Simulation summary

scalar-relativistic r2SCAN predicts that a neutral Tl atom interacting with a neutral Pb atom in vacuum (most stable electronic state found, plus sign indicates excess positive charge on the Pb side) has a μ at 1.6 Å separation of -0.20 D, a μ at 1.8 Å separation of -0.40 D, a μ at 2 Å separation of -0.57 D, a μ at 2.2 Å separation of -0.14 D, a μ at 2.4 Å separation of -0.44 D and a μ at 2.6 Å separation of -0.84 D. scalar-relativistic r2SCAN predicts that an isolated pair of neutral V and Y atoms (lowest electronic state found, positive if the Y end is positive) has a μ at 1.2 Å separation of 0.04 D, a μ at 1.3 Å separation of 0.02 D, a μ at 1.4 Å separation of 0.14 D, a μ at 1.5 Å separation of 0.41 D, a μ at 1.6 Å separation of 0.80 D and a μ at 1.8 Å separation of 2.20 D. scalar-relativistic r2SCAN predicts that a neutral P atom interacting with a neutral I atom in vacuum (most stable electronic state found, plus sign indicates excess positive charge on the I side) has a μ at 1.2 Å separation of 1.57 D, a μ at 1.3 Å separation of 1.50 D, a μ at 1.4 Å separation of 1.57 D, a μ at 1.5 Å separation of 1.68 D, a μ at 1.6 Å separation of 1.76 D and a μ at 1.8 Å separation of 1.70 D. rev-vdW-DF2 predicts that gaseous Ti(C12H23P)2Cl4 (C12H23P has SMILES C1CCC(PC2CCCCC2)CC1) (from the crystal with space group P21/c, 2 formula units per primitive cell) has a magnitude of the molecular dipole of 0.99 D, an average Ti–Cl bond length of 2.298 Å and an average Ti–P bond length of 2.649 Å. scalar-relativistic r2SCAN gives a neutral Zn atom interacting with a neutral Cd atom in vacuum (most stable electronic state found, plus sign indicates excess positive charge on the Cd side) (remark: the basis may hold a barely bound electron too tightly) a μ at 0.3 Å separation of 0.31 D. scalar-relativistic r2SCAN gives a neutral Cd atom interacting with a neutral Au atom in vacuum (most stable electronic state found, plus sign indicates excess positive charge on the Au side) a μ at 0.9 Å separation of 0.89 D, a μ at 1 Å separation of 0.79 D, a μ at 1.1 Å separation of 0.21 D, a μ at 1.2 Å separation of 1.13 D, a μ at 1.3 Å separation of 0.75 D and a μ at 1.4 Å separation of -0.14 D. ωB97M-V without VV10//ωB97X-D3(BJ) predicts that gaseous ZrCl2(OiPr) (name: dichloro(isopropoxo)zirconium) has a permanent dipole moment (PDM) of 3.71 D. ωB97X-D3(BJ) gives gaseous Al(C2H5)(CH3)2 an electric dipole magnitude of 0.10 D. PBE0-D3(BJ) gives gaseous SiClF3 a static dipole moment of 0.66 D, a HOMO level of -10.47 eV, a calculated HOMO-LUMO gap (E_LUMO − E_HOMO) of 9.95 eV, a ZPE of 29.5 kJ mol⁻¹ and a standard molar entropy S°_m(298 K) of 308 J/(mol K). rev-vdW-DF2 gives gaseous Zr(C9H20N3)2Cl2 (C9H20N3 has SMILES CCN=C([N-]C(C)(C)C)N(C)C) (from the crystal with space group P21/c, 4 formula units per primitive cell, an ordered model of a disordered crystal) a magnitude of the molecular dipole of 7.44 D, an average Zr–Cl bond length of 2.433 Å and an average Zr–N bond length of 2.235 Å. PBE0-D3(BJ) predicts that gaseous Pt(CO)3(PMe3) has a dipole moment of the molecule, μ of 5.22 D, an energy of the highest occupied molecular orbital of -6.21 eV, a calculated frontier orbital energy gap of 5.73 eV, a zero-point vibrational energy of 363.1 kJ mol⁻¹, an absolute entropy at 298 K (standard state) of 519 J/(mol K) and a harmonic frequency of the strongest IR band of 2093 cm-1. ωB97X-D3(BJ) gives gaseous PtHCl2I(CO)2 an electric dipole magnitude of 3.75 D. ωB97M-V without VV10//ωB97X-D3(BJ) predicts that gaseous GaH(NEtMe) (name: (ethylmethylamido)hydridogallium) has a permanent dipole moment (PDM) of 0.96 D. PBE0-D3(BJ) gives gaseous Y(iPr)3 a dipole moment of the molecule, μ of 1.41 D, an energy of the highest occupied molecular orbital of -5.41 eV, a calculated frontier orbital energy gap of 4.45 eV, a zero-point vibrational energy of 712.9 kJ mol⁻¹, an absolute entropy at 298 K (standard state) of 544 J/(mol K) and a harmonic frequency of the strongest IR band of 2981 cm-1. ωB97M-V without VV10//ωB97X-D3(BJ) gives gaseous TeO2Cl2 (name: dichlorodioxotellurium) a permanent dipole moment (PDM) of 2.43 D. scalar-relativistic r2SCAN predicts that an isolated pair of neutral Ne and Cl atoms (lowest electronic state found, positive if the Cl end is positive) has a μ at 0.125 Å separation of 2.46 D, a μ at 0.15 Å separation of 1.98 D, a μ at 0.2 Å separation of 1.42 D, a μ at 0.25 Å separation of 1.19 D, a μ at 0.3 Å separation of 1.09 D and a μ at 0.35 Å separation of 1.86 D. ωB97M-V without VV10//ωB97X-D3(BJ) predicts that gaseous C2H4 (name: ethylene) has a permanent dipole moment (PDM) of 0.00 D and a mean static electronic polarizability volume α′ of 4.15 Å³. PBE0-D3(BJ) predicts that gaseous AgCl(NH3) has a dipole moment of the molecule, μ of 9.54 D, an energy of the highest occupied molecular orbital of -6.81 eV, a calculated frontier orbital energy gap of 5.35 eV, a zero-point vibrational energy of 103.6 kJ mol⁻¹, an absolute entropy at 298 K (standard state) of 303 J/(mol K) and a harmonic frequency of the strongest IR band of 1198 cm-1. PBE0-D3(BJ) predicts that gaseous BiMe2(SiH3) has a dipole moment of the molecule, μ of 1.01 D, an energy of the highest occupied molecular orbital of -6.68 eV, a calculated frontier orbital energy gap of 6.18 eV, a zero-point vibrational energy of 252.3 kJ mol⁻¹, an absolute entropy at 298 K (standard state) of 397 J/(mol K) and a harmonic frequency of the strongest IR band of 850 cm-1. ωB97M-V without VV10//ωB97X-D3(BJ) gives gaseous SnCl2(NH2) (name: amidodichlorotin) a permanent dipole moment (PDM) of 3.73 D. scalar-relativistic r2SCAN predicts that a neutral Co atom interacting with a neutral Hg atom in vacuum (most stable electronic state found, plus sign indicates excess positive charge on the Hg side) has a μ at 1.4 Å separation of 0.40 D, a μ at 1.5 Å separation of 0.47 D, a μ at 1.6 Å separation of 0.29 D, a μ at 1.8 Å separation of 0.18 D, a μ at 2 Å separation of 0.19 D and a μ at 2.2 Å separation of 0.22 D. PBE0-D3(BJ) gives gaseous [Mo(NH2)4]2 a dipole moment of the molecule, μ of 0.62 D, an energy of the highest occupied molecular orbital of -4.90 eV, a calculated frontier orbital energy gap of 3.59 eV, a zero-point vibrational energy of 559.0 kJ mol⁻¹, an absolute entropy at 298 K (standard state) of 508 J/(mol K) and a harmonic frequency of the strongest IR band of 641 cm-1. scalar-relativistic r2SCAN gives a neutral Al atom interacting with a neutral S atom in vacuum (most stable electronic state found, plus sign indicates excess positive charge on the S side) a μ at 0.4 Å separation of -0.06 D, a μ at 0.45 Å separation of -1.41 D, a μ at 0.5 Å separation of -0.27 D, a μ at 0.6 Å separation of -0.27 D, a μ at 0.7 Å separation of -0.09 D and a μ at 0.8 Å separation of 0.19 D. scalar-relativistic r2SCAN predicts that a neutral P atom interacting with a neutral Cu atom in vacuum (most stable electronic state found, plus sign indicates excess positive charge on the Cu side) has a μ at 0.5 Å separation of 1.09 D, a μ at 0.6 Å separation of 2.26 D, a μ at 0.7 Å separation of 4.07 D, a μ at 0.8 Å separation of 0.59 D, a μ at 0.9 Å separation of 0.55 D and a μ at 1 Å separation of 0.76 D.